Relaxed structures from a DFT study of the reaction AlMe3 → AlMe2* + Me* (dissociative adsorption) on bare Au(111)

They can include metastable forms and reference structures, such as a clean host or a free molecule. Learned potentials proposed many of the starting structures, and made any amorphous part.

A slab (AlAu64C3H9), relaxed in r2SCAN+rVV10 with the first 32 atoms held:
77
Lattice="11.5975 0 0 -5.7987 10.0437 0 0 0 25" pbc="T T F"
Au 0 1.674 6
Au 2.899 1.674 6
Au 5.799 1.674 6
Au 8.698 1.674 6
Au -1.45 4.185 6
Au 1.45 4.185 6
Au 4.349 4.185 6
Au 7.248 4.185 6
Au -2.899 6.696 6
Au 0 6.696 6
Au 2.899 6.696 6
Au 5.799 6.696 6
Au -4.349 9.207 6
Au -1.45 9.207 6
Au 1.45 9.207 6
Au 4.349 9.207 6
Au 1.45 0.837 8.367
Au 4.349 0.837 8.367
Au 7.248 0.837 8.367
Au 10.148 0.837 8.367
Au 0 3.348 8.367
Au 2.899 3.348 8.367
Au 5.799 3.348 8.367
Au 8.698 3.348 8.367
Au -1.45 5.859 8.367
Au 1.45 5.859 8.367
Au 4.349 5.859 8.367
Au 7.248 5.859 8.367
Au -2.899 8.37 8.367
Au 0 8.37 8.367
Au 2.899 8.37 8.367
Au 5.799 8.37 8.367
Au 2.89 0.003 10.718
Au 5.791 0.004 10.715
Au 8.698 0.01 10.71
Au 11.585 0.004 10.704
Au 1.44 2.515 10.705
Au 4.34 2.516 10.716
Au 7.239 2.515 10.7
Au 2.894 5.033 10.697
Au 5.799 5.028 10.711
Au -1.457 7.535 10.704
Au 1.45 7.531 10.697
Au 4.342 7.536 10.71
Au 7.237 7.532 10.704
Au -1.457 2.55 10.783
Au -2.882 5.009 10.783
Au -0.035 5.011 10.77
Au 0.035 1.638 13.083
Au 8.645 1.647 13.087
Au 2.9 1.67 13.124
Au 5.758 1.662 13.114
Au 1.503 4.177 13.063
Au 4.333 4.196 13.112
Au 7.178 4.166 13.098
Au 2.897 6.705 13.11
Au 5.782 6.704 13.102
Au -2.924 6.759 13.075
Au 0.011 6.754 13.065
Au -4.364 9.208 13.122
Au -1.463 9.225 13.119
Au 1.442 9.203 13.101
Au 4.342 9.206 13.099
Au -1.428 4.207 13.326
Al 8.61 3.318 15.261
H 0.038 4.514 15.445
C -1.05 4.5 15.5
H -1.418 5.476 15.806
H 9.833 1.061 15.885
H 7.418 5.587 15.871
H 8.088 0.902 16.073
C 8.926 1.594 16.181
H 6.363 4.211 16.194
C 7.401 4.551 16.216
H -1.243 3.761 16.297
H 9.012 1.833 17.25
H 7.725 4.54 17.266

A slab (AlAu64C3H9), relaxed in r2SCAN+rVV10 with the first 32 atoms held:
77
Lattice="11.5975 0 0 -5.7987 10.0437 0 0 0 25" pbc="T T F"
Au 0 1.674 6
Au 2.899 1.674 6
Au 5.799 1.674 6
Au 8.698 1.674 6
Au -1.45 4.185 6
Au 1.45 4.185 6
Au 4.349 4.185 6
Au 7.248 4.185 6
Au -2.899 6.696 6
Au 0 6.696 6
Au 2.899 6.696 6
Au 5.799 6.696 6
Au -4.349 9.207 6
Au -1.45 9.207 6
Au 1.45 9.207 6
Au 4.349 9.207 6
Au 1.45 0.837 8.367
Au 4.349 0.837 8.367
Au 7.248 0.837 8.367
Au 10.148 0.837 8.367
Au 0 3.348 8.367
Au 2.899 3.348 8.367
Au 5.799 3.348 8.367
Au 8.698 3.348 8.367
Au -1.45 5.859 8.367
Au 1.45 5.859 8.367
Au 4.349 5.859 8.367
Au 7.248 5.859 8.367
Au -2.899 8.37 8.367
Au 0 8.37 8.367
Au 2.899 8.37 8.367
Au 5.799 8.37 8.367
Au 2.885 0.007 10.712
Au 5.791 0.007 10.71
Au 8.692 0.003 10.707
Au 11.583 0.004 10.708
Au 1.439 2.514 10.711
Au 4.338 2.517 10.718
Au 7.238 2.514 10.71
Au 10.137 2.524 10.725
Au -0.012 5.029 10.728
Au 2.891 5.03 10.711
Au 5.785 5.03 10.711
Au 8.688 5.029 10.729
Au -1.461 7.536 10.729
Au 1.432 7.534 10.726
Au 4.339 7.544 10.707
Au 7.244 7.535 10.727
Au -0.007 1.671 13.097
Au 2.885 1.682 13.117
Au 5.782 1.684 13.115
Au 8.679 1.672 13.095
Au -1.466 4.183 13.122
Au 1.46 4.179 13.088
Au 4.334 4.192 13.115
Au 7.208 4.179 13.088
Au -2.926 6.71 13.127
Au -0.007 6.709 13.124
Au 2.897 6.703 13.096
Au 5.771 6.706 13.098
Au -4.371 9.224 13.099
Au -1.465 9.243 13.086
Au 1.441 9.226 13.094
Au 4.334 9.216 13.111
Al -1.457 5.878 15.424
H -0.559 3.381 15.828
H 9.266 3.368 15.824
H 1.154 6.385 15.827
H 7.526 6.359 15.838
H -3.189 7.896 15.828
H 0.248 7.91 15.835
C -1.451 3.976 16.035
C -3.107 6.828 16.036
C 0.184 6.839 16.035
H -1.455 4.17 17.121
H -2.929 6.732 17.121
H 0.014 6.732 17.121

A slab (AlAu64C3H9), relaxed in r2SCAN+rVV10 with the first 32 atoms held:
77
Lattice="11.5975 0 0 -5.7987 10.0437 0 0 0 25" pbc="T T F"
Au 0 1.674 6
Au 2.899 1.674 6
Au 5.799 1.674 6
Au 8.698 1.674 6
Au -1.45 4.185 6
Au 1.45 4.185 6
Au 4.349 4.185 6
Au 7.248 4.185 6
Au -2.899 6.696 6
Au 0 6.696 6
Au 2.899 6.696 6
Au 5.799 6.696 6
Au -4.349 9.207 6
Au -1.45 9.207 6
Au 1.45 9.207 6
Au 4.349 9.207 6
Au 1.45 0.837 8.367
Au 4.349 0.837 8.367
Au 7.248 0.837 8.367
Au 10.148 0.837 8.367
Au 0 3.348 8.367
Au 2.899 3.348 8.367
Au 5.799 3.348 8.367
Au 8.698 3.348 8.367
Au -1.45 5.859 8.367
Au 1.45 5.859 8.367
Au 4.349 5.859 8.367
Au 7.248 5.859 8.367
Au -2.899 8.37 8.367
Au 0 8.37 8.367
Au 2.899 8.37 8.367
Au 5.799 8.37 8.367
Au -0.012 0.029 10.743
Au 2.89 0.008 10.714
Au 5.796 0.005 10.715
Au 8.695 0.009 10.717
Au 4.338 2.517 10.709
Au 7.253 2.513 10.71
Au -0.013 5.021 10.722
Au 2.89 5.025 10.707
Au 5.796 5.022 10.715
Au 8.701 5.012 10.711
Au -4.347 7.53 10.714
Au -1.451 7.536 10.708
Au 1.429 7.527 10.728
Au 4.346 7.545 10.704
Au -1.43 2.515 10.775
Au 1.412 2.499 10.753
Au 2.924 1.674 13.098
Au 5.788 1.684 13.116
Au 8.651 1.675 13.11
Au 1.467 4.21 13.073
Au 4.342 4.196 13.112
Au 7.216 4.184 13.111
Au -2.911 6.706 13.111
Au 2.897 6.704 13.106
Au 5.788 6.697 13.099
Au -4.336 9.185 13.081
Au -1.449 9.23 13.115
Au 1.436 9.211 13.119
Au 4.319 9.186 13.094
Au -1.491 4.198 13.185
Au -0.013 6.742 13.182
Au -0.012 1.664 13.278
Al -1.216 5.725 15.268
C 0.039 1.57 15.383
H 0.145 0.528 15.673
H -0.898 1.986 15.747
H 0.889 2.161 15.713
H 1.131 4.684 15.809
H -3.311 7.216 15.881
C -2.783 6.348 16.282
C 0.305 5.133 16.363
H 8.082 5.538 16.357
H 0.7 6.005 16.897
H -0.038 4.417 17.118
H -2.452 6.597 17.296
